First-principles data

V6Nb [R-3] by r2SCAN → mass per unit volume 6.770 g/cm3, mean nearest-neighbour (NN) spacing 2.530 Å, cell parameter a 11.31 Å, lattice parameter c 2.647 Å, average V-site bond length (8 nearest neighbors) 2.619 Å
ordered Al0.5Ga0.5NbSb [P-4m2] by r2SCAN → mass per unit volume 7.493 g/cm3, mean nearest-neighbour (NN) spacing 2.769 Å, cell parameter a 3.730 Å, lattice parameter c 8.381 Å, average Al-site bond length (8 nearest neighbors) 2.739 Å